Calculated properties

| Crystal | Space group | Method | Result |
|---|---|---|---|
| rhombohedral SrOsCl₆ | R-3m, no. 166 | r2SCAN+rVV10 | cell volume per atom 25 Å^3/atom |
| monoclinic RbK₂InCl₄ | P2/m, no. 10 | r2SCAN+rVV10 | electron effective mass m_n* (density of states) 0.74 m_0; conduction-band effective DOS at room temperature 1.6e+19 cm^-3; energy difference between the first and second conduction bands 0.73 eV; hole effective mass m_p* 6.5 m_0; effective hole mass for density of states calculations 9.5 m_0; effective density of states for holes at room temperature 7.4e+20 cm^-3 |
| BaNi5Ga3 | Cmcm | r2SCAN | bare conduction-electron plasma energy E_p 2.84 eV; minimum unscreened plasma energy over polarizations 2.32 eV; lowest volume plasmon energy E_p 12.29 eV; plasmonic figure of merit −ε′/ε″ at 633 nm 0.45; solar absorptance at zero transmittance 38 %; visible light transmittance of a 10 nm film 30 % |
| orthorhombic ZrMoGe | Pnma, no. 62 | r2SCAN | C44 109 GPa; C55 93.6 GPa; C66 134 GPa |